First-principles data

According to HSE06, an interstitial Mg atom in beta-silicon nitride in P63/m, no. 176 (remark: further charges may be stable) has an emission linewidth at room temperature for hole capture by the +1 charge state of 0.64 eV.
At the r2SCAN with HSE06 band edges level, a vacant Sr site in monoclinic Sr9Cu2Zn4O14 in C2/m, no. 12 (Wyckoff position 4i (0.19, 0, 0.07)) (remark: further charges may be stable) shows a PL FWHM (300 K, electron capture, initial charge -1) of 0.55 eV.
According to r2SCAN with HSE06 band edges, an Al-on-Si substitution in hexagonal Sr3Ta6Si4O26 in P-62m, no. 189 (remark: further charges may be stable) has a PL FWHM (300 K, electron capture, initial charge 0) of 0.80 eV.
According to r2SCAN with HSE06 band edges, a vacant S site in tetragonal CdBeS2 in I-42d, no. 122 has a PL FWHM (300 K, electron capture, initial charge +2) of 0.58 eV.
At the r2SCAN with HSE06 band edges level, N on O's site in LaV2O6(IO3) in Pbcm (site 4d at 0.46 0.78 0.25) (remark: further charges may be stable) shows a PL FWHM (300 K, electron capture, initial charge 0) of 0.64 eV.
At the r2SCAN with HSE06 band edges level, a Nb-on-Mo substitution in tetragonal barium molybdate shows a PL FWHM (300 K, electron capture, initial charge 0) of 0.63 eV.
According to r2SCAN with HSE06 band edges, a Rb-on-Sm antisite defect in orthorhombic RbSmMo2O8 in Pbcn, no. 60 (remark: further charges may be stable) has a PL FWHM (300 K, electron capture, initial charge -1) of 0.77 eV.
According to r2SCAN with HSE06 band edges, a Li-on-Mg substitution in tetragonal CaMg3SiN4 in I41/a, no. 88 (frac. coords [0.02, 0.09, 0.06], Wyckoff symbol 16f) (remark: further charges may be stable) has a PL FWHM (300 K, electron capture, initial charge 0) of 0.52 eV.
At the r2SCAN+rVV10 with HSE06 band edges level, a P-on-Se substitution in beta-indium monoselenide shows a PL FWHM (300 K, electron capture, initial charge 0) of 0.28 eV.
At the r2SCAN with HSE06 band edges level, Ba vacancy in Ba4PtTi2O10 in Cmce (site 8f at 0 0.23 0.1) (remark: further charges may be stable) shows a PL FWHM (300 K, electron capture, initial charge -1) of 0.59 eV.
At the r2SCAN+rVV10 with HSE06 band edges level, a Sb-on-Ge substitution in monoclinic Ba2GeTe2Se2 in P21/m, no. 11 shows an emission linewidth at room temperature for hole capture by the -1 charge state of 0.30 eV.
According to r2SCAN with HSE06 band edges, a Ga-on-Si antisite defect in LiGaSi2O6 clinopyroxene in C2/c, no. 15 (remark: The perfect crystal gains by a distortion that a defect or a carrier set off in another calculation, so it is probably unstable at 0 K, and these numbers are for the undistorted form) has a PL FWHM (300 K, electron capture, initial charge 0) of 0.73 eV.